At the DFT-PBEsol level, Ti3NiO6 (space group R3) (remark: doubtful: it includes the strain energy of another functional's geometry) shows a formation energy per atom of -2.57 eV/atom.